DFT results

DFT (PBE) predicts that ZrNbN2 [P4/mmm] has an E_f of -1.4 eV per atom. PET-OMat-S (machine-learned potential) gives Cu2MnIn intermetallic [Fm-3m] an E_f of 0.1 eV per atom. PET-OMat-S (machine-learned potential) gives Ba4TeSe3 [Pm-3m] an E_f of -2.0 eV per atom. LAK predicts that GaAlSbAs [Pm] (3 + 3 superlattice) (remark: doubtful: it includes the strain energy of another functional's geometry) has an E_f of -0.4 eV per atom. DFT-LDA predicts that CoNiB2 (cobalt nickel boride) [Amm2] has an E_f of -0.4 eV per atom. DFT (PBEsol) gives MoWB4 (molybdenum tungsten boride) [P-3m1] (4 + 4 superlattice) an E_f of -0.4 eV per atom. AM05 predicts that InTaSeS [Pmm2] (1 + 1 superlattice) has an E_f of -0.8 eV per atom. DFT (PBEsol) predicts that TaNbGa6 intermetallic [Cmme] (2 + 2 superlattice) (remark: doubtful: it includes the strain energy of another functional's geometry) has an E_f of -0.3 eV per atom. PET-OMat-S (machine-learned potential) gives TiVCo4Sn2 [P4/nmm] (2 + 2 superlattice) an E_f of -0.2 eV per atom. DFT (PBE) predicts that Ga2In2Sb3As [Cm] (1 + 1 superlattice) has an E_f of -0.1 eV per atom. MACE-MPA-0 (machine-learned potential) gives NbTaCN [P3m1] (2 + 2 superlattice) an E_f of -0.6 eV per atom. revPBE predicts that TiNbRu4Al2 intermetallic [P4/mmm] (1 + 1 superlattice) (remark: doubtful: it includes the strain energy of another functional's geometry) has an E_f of -0.7 eV per atom. DFT-LDA gives NbZrCN [P4/nmm] (2 + 2 superlattice) (remark: doubtful: it includes the strain energy of another functional's geometry) an E_f of -1.4 eV per atom. PET-OMat-S (machine-learned potential) gives GaInNAs [P3m1] an E_f of 0.2 eV per atom. DFT (PBEsol) gives Nb4AlGaC2 (niobium aluminum gallium carbide) [P-6m2] (1 + 1 superlattice) (remark: doubtful: it includes the strain energy of another functional's geometry) an E_f of -0.6 eV per atom. PET-OMAD-S (machine-learned potential) gives Li2HfV intermetallic [Pmmm] an E_f of 0.4 eV per atom.